First-principles data

Pd2AlGe in P2_1/c (on the lattice of Pd2AlSn) was studied in DFT (r2SCAN), where its N(E) within ~0.4 eV of EF equals 0.304 states/eV per atom.
VNi2Si3 in Fmmm was studied in DFT-PBEsol, where its N(E) within ~0.4 eV of EF equals 0.496 states/eV per atom, its spin polarization ratio near the Fermi energy equals -3.48 %, its maximum local spin moment equals 0.536 Bohr magnetons and its energy relative to the P-4m2 ordering equals 51.89 meV/atom.
Within MVS, NbSe2 in P6_3/mmc is found to have a N(E) within ~0.4 eV of EF of 0.596 states/eV per atom.
ScAu4As2 in P4_2/mnm was studied in hybrid DFT (HSE06), where its N(E) within ~0.4 eV of EF equals 0.256 states/eV per atom.
LaCoNb2O7Br in P4/mmm (+1.5% biaxial strain in the (001) plane, other dimensions held) was studied in TASK, where its N(E) within ~0.4 eV of EF equals 0.241 states/eV per atom, its spin polarization ratio near the Fermi energy equals -97.21 % and its maximum local spin moment equals 2.702 Bohr magnetons.
Within DFT (r2SCAN), Cu5In2 in Cccm (on the lattice of Ag5In2) (remark: doubtful: a control may not isolate what it is meant to, or may not be quite as described) is found to have a N(E) within ~0.4 eV of EF of 0.346 states/eV per atom.
Within DFT (LDA), Sn5SSe5Te4 in P3m1 (-1% biaxial strain in the (0001) plane) is found to have a N(E) within ~0.4 eV of EF of 0.311 states/eV per atom.
MnPt7 in R-3m was studied in DFT (LDA) (remark: doubtful), where its N(E) within ~0.4 eV of EF equals 1.085 states/eV per atom.